Crystal; System; Theory; Remark; Si–Si distance at the transition state (breaking bond) [Å]; Absolute value of the transition-state imaginary frequency, frozen slab [cm^-1]; q_ads(TS), net Bader charge [e]; ZPE correction to the forward barrier [eV]
elementary step SiH3SiH* → SiH3* + SiH* on CoSi2(110) with mixed Co/Si termination; -; rev-vdW-DF2; the barrier may be far too high, as the path may not begin at the reactant's lowest pose; 2.40; 78; 0.11; 0.00
reaction Si2Cl6* → 2 SiCl3* on Co/Si-terminated CoSi(100) precovered with 2.6 acac per nm²; 1.56 nm² cell, acac: acetylacetonate; rev-vdW-DF2; a lower path, on which other bonds change too, may exist; 3.12; 117; -1.05; -0.06